First-principles data

- non-crystalline SiO₂ with 4.1 surface OH groups per square nanometer, (cyclopentadienyl)trimethoxohafnium adsorbed, 1.45 nm² periodic slab model: r2SCAN+rVV10 (remark: one patch of a glass that a learned potential made; the slab has a lower form) supercell dipole moment change due to adsorption, positive when the positive end points to the vacuum 0.44 e Å, ZPE correction to the adsorption energy 0.10 eV, ΔS_ads^harm at 250 °C, 1 bar -273 J/(mol K)
- Mg_Hf in the Ti₃AlC(001)–m-HfO₂(001)–Ti₃AlC(001) capacitor stack, 2.9 Å from the outermost electrode plane at interface 1, site bonded to 6 O, 7.5×10¹³ cm⁻²: r2SCAN (remark: one site in one model; only its sign was checked against measurements) electron barrier shift (positive for an increase in effective work function) 0.29 eV
- Cl-substituted monolayer MoS₂ with 5.7 S atoms per nm² replaced, removal of one surface atom as SCl2(g), in-plane supercell area: 1.40 nm2: r2SCAN+rVV10 (remark: not checked against measurements; a rebuilt layer, which a real surface needn't reach; an upper bound) removal energy of the most easily removed site found, with surface species providing any ligands 8.26 eV
- e + SiClI → I + SiCl+ + 2e (dissociative ionization, gas phase): PBE0-D3(BJ)//ωB97X-D3(BJ) (remark: not checked against measurements) thermodynamic threshold (T = 0 K) 10.42 eV
- additional potassium atom in the amorphous Si₂N₂O matrix, EF = E_CBM − Eg/2: HSE06 on r2SCAN geometries (remark: not checked against measurements; a learned potential made the glass; the guest binds to a flaw of the glass in some cells) ground-state charge state 1 e
- 4H-SiC, V_C–V_C center, on two quasi-cubic C lattice sites, total spin moment 0 μB in the 0 charge state and 1 μB in the -1 charge state: DD-r2SCAN (0/−1) level relative to the valence band maximum 2.48 eV, (0/−1) level's depth below the conduction band minimum 1.03 eV
- bare Ru(0001), tetrakis(tert-butoxo)hafnium adsorbed on a full inhibitor layer of aniline (bound by aniline → C6H6N* + ½ H2; 1.9 per nm²), less one molecule per cell,, 1.57 nm² cell: transition-state theory on rev-vdW-DF2//r2SCAN+rVV10 (remark: not checked against measurements; with estimated vibrations) Arrhenius Ea for molecular desorption at 250 °C 1.16 eV, decadic logarithm of the molecular desorption rate constant in s⁻¹ at 150 °C 8.3, decadic logarithm of the molecular desorption rate constant in s⁻¹ at 250 °C 11.0, decadic logarithm of the molecular desorption rate constant in s⁻¹ at 350 °C 12.7
- Al(CH3)2ClF adsorbed on Al/Ir-terminated IrAl(110): rev-vdW-DF2 (remark: some starts fell apart, so it may be short-lived) q_Bader(ads) 0.11 e, ΔΦ_ads at an area of 1.02 nm² per adsorbate 0.10 eV, wavenumber of the stiffest harmonic adsorbate mode 3014 cm^-1